{"formula": "orthorhombic K2S3(100)/cation-ordered rock-salt Li3NbO4(110) interface", "xc": "r2SCAN+rVV10", "work of separation [J/m^2]": 0.543, "shortest distance across the interface [Å]": 2.43, "interfacial dipole [eV]": 0.589}